Simulation summary

With r2SCAN, we obtain for the Cu2O7Sr4 (10-4) surface [P21/c, No. 14] a surface energy σ of 0.9 J m⁻².

With r²SCAN+U, we obtain for weberite-type Ba2O7U2 a calculated energy gap of 2.2 eV.

Calculations on GeInSe [R-3m, No. 166] (temperature: 300) with HSE06+D3 yield a lattice thermal conductivity along the most conductive direction at room temperature from the Boltzmann transport equation with HSE06 of 16.61 W m⁻¹ K⁻¹, a κ_L,avg (300 K, isotopically pure, BTE, HSE06) of 12.57 W m⁻¹ K⁻¹, a 4ph share of the total scattering rate of heat-carrying phonons at room temperature (HSE06 phonon BTE) of 14.0 %, a cutoff MFP giving half of the total lattice thermal conductivity at room temperature by the BTE with the HSE06 hybrid functional of 89.1 nm, an a-axis lattice thermal conductivity at room temperature (BTE, HSE06) of 16.61 W m⁻¹ K⁻¹ and a b-axis lattice thermal conductivity at room temperature (HSE06, phonon BTE) of 16.61 W m⁻¹ K⁻¹.

Calculations on BiBr2Cl [C2/m, No. 12] with HSE06+D3 yield a net spin moment of 0.0 μ_B/atom.

With r²SCAN+rVV10, we obtain for AlB2 [P6/mmm, No. 191] a B_0 of 195 GPa. In experiments on AlB2 (P6/mmm), the bulk modulus is 170 GPa.

Calculations on Tl2Cd5Se8 [I-4m2] with r²SCAN+rVV10 yield a BTE-calculated LTC along the a axis at room temperature using r2SCAN of 2.14 W m⁻¹ K⁻¹, a κ_lat,b (300 K, BTE, r2SCAN) of 2.14 W m⁻¹ K⁻¹, a lattice thermal conductivity along the c axis at room temperature (BTE, r2SCAN) of 2.64 W m⁻¹ K⁻¹, a cutoff MFP giving half of the total lattice thermal conductivity at room temperature by the BTE with the r2SCAN meta-GGA of 59.5 nm, an average LTC at room temperature excluding isotope scattering, from r2SCAN Boltzmann transport calculations of 2.33 W m⁻¹ K⁻¹ and a Γ_4ph/Γ_total of heat-carrying phonons at room temperature (r2SCAN, BTE) of 23.1 %.

With r2SCAN, we obtain for B2CoW2 [Immm, No. 71] a theoretical density of 14.65 g/cm3, an E_hull (compound itself excluded from the hull) of -17 meV/atom, a cohesive energy of 7.03 eV atom⁻¹ and an electronic density of states at the Fermi level N(E_F) of 0.47 per eV per atom.

Calculations on Ga2O6Sr3 [I4/mmm, No. 139] with AMSET without the carriers' screening of phonons (r²SCAN's bands fitted to HSE06's, with spin-orbit coupling) yield a fraction of electron scattering due to polar phonons in the pure crystal at 900 K of 99 %, an AMSET n-type PF_best/PF_worst at 900 K and the optimal doping for the best axis of 138.8, a maximum n-type power factor along the best axis at 900 K (AMSET) of 3.0 μW/(cm K²), an AMSET n-type conductivity at 900 K for n = 10¹⁹ cm⁻³ of 9 S/cm and a μ_n from AMSET at 900 K and 10¹⁹ electrons/cm³ of 6 cm²/(V s).